Compound & Space group & Method & Direct absorption onset at α = 1 μm⁻¹ [eV] & Theoretical absorption onset relative to the band gap [eV] & Direct absorption onset at α = 10 μm⁻¹ [eV] & Direct optical absorption coefficient α at λ = 589 nm [per μm] & Maximum theoretical PV efficiency for a 0.5-micrometer-thick absorber (direct absorption only) [%] \\
\hline
C2H14B2N2 & P21/c & r²SCAN+rVV10 shifted to the HSE06 gap & 7.41 & 0.03 & 8.09 & 0.00 & 0.0 \\